Computed values

When intermetallic YbNiGa<sub>2</sub> in Cmcm is calculated with r2SCAN, the colour CIELAB (L*) is 77, the colour CIELAB (a*) is -1, the colour CIELAB (b*) is 4 and the colour CIELAB (C*) is 4.

We ran r2SCAN on Zr<sub>3</sub>PdPt<sub>2</sub>Ga<sub>2</sub>Al in Amm2 and found that its colour CIELAB (L*) is 80, its colour CIELAB (a*) is -2, its colour CIELAB (b*) is 6 and its colour CIELAB (C*) is 6.

We ran r2SCAN on intermetallic LuFe<sub>2</sub> in P6<sub>3</sub>/mmc and found that its colour CIELAB (L*) is 79, its colour CIELAB (a*) is -1, its colour CIELAB (b*) is 2 and its colour CIELAB (C*) is 2.

We ran r2SCAN on VCo8 in I4/mmm and found that its colour CIELAB (L*) is 83, its colour CIELAB (a*) is 1, its colour CIELAB (b*) is 3 and its colour CIELAB (C*) is 4.

When the rubidium lithium gallium fluoride Rb<sub>3</sub>Li<sub>2</sub>GaF<sub>9</sub> in P-3m1 is calculated with r2SCAN, the colour CIELAB (L*) is 16, the colour CIELAB (a*) is -1, the colour CIELAB (b*) is -5 and the colour CIELAB (C*) is 5.

When the lanthanum copper gold arsenide La<sub>2</sub>Cu<sub>3</sub>AuAs<sub>4</sub> in P-4m2 is calculated with r2SCAN, the colour CIELAB (L*) is 78, the colour CIELAB (a*) is 0.00, the colour CIELAB (b*) is 0.00 and the colour CIELAB (C*) is 0.00.

We ran r2SCAN on intermetallic PtAl<sub>8</sub> in I4/mmm and found that its colour CIELAB (L*) is 90, its colour CIELAB (a*) is 3, its colour CIELAB (b*) is 0.00 and its colour CIELAB (C*) is 3.

We ran r2SCAN on intermetallic ZrPd<sub>7</sub> in Fm-3m and found that its colour CIELAB (L*) is 82, its colour CIELAB (a*) is -6, its colour CIELAB (b*) is 9 and its colour CIELAB (C*) is 11.

We ran r2SCAN on Ta3Ru in P4/mmm and found that its colour CIELAB (L*) is 79, its colour CIELAB (a*) is 1, its colour CIELAB (b*) is 2 and its colour CIELAB (C*) is 2.

When intermetallic La<sub>6</sub>Mg<sub>4</sub>Pd<sub>13</sub> in Im-3m is calculated with r2SCAN, the colour CIELAB (L*) is 77, the colour CIELAB (a*) is -3, the colour CIELAB (b*) is 8 and the colour CIELAB (C*) is 8.

We ran r2SCAN+rVV10 on Cs<sub>2</sub>Zn<sub>3</sub>GeAs<sub>4</sub> in C222 and found that its colour CIELAB (L*) is 64, its colour CIELAB (a*) is -1, its colour CIELAB (b*) is -4 and its colour CIELAB (C*) is 4.

We ran r2SCAN+rVV10 on BaCuSnP in P4/nmm and found that its colour CIELAB (L*) is 72, its colour CIELAB (a*) is 11, its colour CIELAB (b*) is 14 and its colour CIELAB (C*) is 18.

When intermetallic MgPd<sub>6</sub>In<sub>5</sub> in Cmmm is calculated with r2SCAN, the colour CIELAB (L*) is 72, the colour CIELAB (a*) is 18, the colour CIELAB (b*) is 9 and the colour CIELAB (C*) is 20.

We ran r2SCAN on intermetallic Pd<sub>5</sub>PtAg<sub>4</sub> in P4/mmm and found that its colour CIELAB (L*) is 82, its colour CIELAB (a*) is 1, its colour CIELAB (b*) is 6 and its colour CIELAB (C*) is 6.

When Pd15Cu4In in P4/mmm is calculated with r2SCAN, the colour CIELAB (L*) is 85, the colour CIELAB (a*) is 0.00, the colour CIELAB (b*) is 3 and the colour CIELAB (C*) is 3.

We ran r2SCAN on LaMg4Zn8 in I4/mmm and found that its colour CIELAB (L*) is 90, its colour CIELAB (a*) is -1, its colour CIELAB (b*) is 1 and its colour CIELAB (C*) is 2.

When intermetallic CaYBi in I4/mmm is calculated with r2SCAN+rVV10, the colour CIELAB (L*) is 67, the colour CIELAB (a*) is -3, the colour CIELAB (b*) is -6 and the colour CIELAB (C*) is 7.

We ran r2SCAN+rVV10 on LaYBi in I4/mmm and found that its colour CIELAB (L*) is 72, its colour CIELAB (a*) is 2, its colour CIELAB (b*) is 4 and its colour CIELAB (C*) is 4.

We ran r2SCAN on the copper aluminum silicide Cu<sub>5</sub>Al<sub>2</sub>Si in I4/mmm and found that its colour CIELAB (L*) is 87, its colour CIELAB (a*) is 0.00, its colour CIELAB (b*) is 12 and its colour CIELAB (C*) is 12.

When Ni2Cu3Zn3 in P-62m is calculated with r2SCAN, the colour CIELAB (L*) is 78, the colour CIELAB (a*) is 1, the colour CIELAB (b*) is -5 and the colour CIELAB (C*) is 5.

We ran r2SCAN on TmPd₂Ge in Pnma and found that its colour CIELAB (L*) is 78, its colour CIELAB (a*) is -1, its colour CIELAB (b*) is 5 and its colour CIELAB (C*) is 5.

When intermetallic La<sub>2</sub>Rh<sub>4</sub>Sn<sub>3</sub>Bi in P-4m2 is calculated with r2SCAN, the colour CIELAB (L*) is 74, the colour CIELAB (a*) is -1, the colour CIELAB (b*) is 4 and the colour CIELAB (C*) is 4.

When intermetallic HfCoNiAl in F-43m is calculated with r2SCAN, the colour CIELAB (L*) is 78, the colour CIELAB (a*) is -5, the colour CIELAB (b*) is 17 and the colour CIELAB (C*) is 18.

We ran r2SCAN on PtZn5 in C2/m and found that its colour CIELAB (L*) is 87, its colour CIELAB (a*) is -2, its colour CIELAB (b*) is 4 and its colour CIELAB (C*) is 5.

When intermetallic Ir<sub>2</sub>AuZn<sub>4</sub> in Cmmm is calculated with r2SCAN, the colour CIELAB (L*) is 76, the colour CIELAB (a*) is -1, the colour CIELAB (b*) is 9 and the colour CIELAB (C*) is 9.

When intermetallic Hf<sub>2</sub>NbZn in P4/mmm is calculated with r2SCAN, the colour CIELAB (L*) is 79, the colour CIELAB (a*) is 1, the colour CIELAB (b*) is 0.00 and the colour CIELAB (C*) is 1.

We ran r2SCAN on the yttrium titanium iridium phosphide Y<sub>2</sub>TiIr<sub>4</sub>P<sub>3</sub> in P-4m2 and found that its colour CIELAB (L*) is 71, its colour CIELAB (a*) is -3, its colour CIELAB (b*) is -4 and its colour CIELAB (C*) is 5.

We ran r2SCAN on ScAu4 in I4/m and found that its colour CIELAB (L*) is 80, its colour CIELAB (a*) is 1, its colour CIELAB (b*) is 4 and its colour CIELAB (C*) is 4.

We ran r2SCAN on intermetallic Ba<sub>2</sub>Pd<sub>3</sub>Zn<sub>5</sub> in Ibam and found that its colour CIELAB (L*) is 84, its colour CIELAB (a*) is -2, its colour CIELAB (b*) is 8 and its colour CIELAB (C*) is 8.

When the barium zirconium selenide BaZr<sub>4</sub>Se<sub>8</sub> in R-3m is calculated with r2SCAN+rVV10, the colour CIELAB (L*) is 65, the colour CIELAB (a*) is -12, the colour CIELAB (b*) is 16 and the colour CIELAB (C*) is 20.

We ran r2SCAN on intermetallic La<sub>2</sub>CuAu in Pmn2<sub>1</sub> and found that its colour CIELAB (L*) is 80, its colour CIELAB (a*) is 2, its colour CIELAB (b*) is 11 and its colour CIELAB (C*) is 11.

When BaNi2In9 in P6/mmm is calculated with r2SCAN, the colour CIELAB (L*) is 86, the colour CIELAB (a*) is 1, the colour CIELAB (b*) is 3 and the colour CIELAB (C*) is 3.